According to PBE, HfZr2SiO8 [Amm2] (remark: doubtful) has a directional harmonic mean hole mass ⟨1/mh*⟩⁻¹ of 2.422 mₑ.
According to PBE+D3, AlB5P6 [P-62m] (remark: doubtful) has a directional harmonic mean hole mass ⟨1/mh*⟩⁻¹ of 0.387 mₑ.
According to PBE, ordered CrCl1.5I1.5 [Amm2] has a directional harmonic mean hole mass ⟨1/mh*⟩⁻¹ of 1.668 mₑ and a maximum atom-resolved spin moment of 3.282 μ_B.
At the PBE level, an isolated sheet of ordered W0.5Mo0.5Te2 shows a directional harmonic mean hole mass ⟨1/mh*⟩⁻¹ of 0.535 mₑ.